Simulation summary

* AgxCu1−xInSe2 (x = 0.625) (I-42d, No. 122), disordered solid solution: r2SCAN+rVV10 mixing enthalpy ΔH_mix 4.5 meV per atom, mixing enthalpy interaction parameter 0.077 eV per shared site, D_calc 5.76 g/cm3, volume expansion relative to Vegard's rule -0.2 %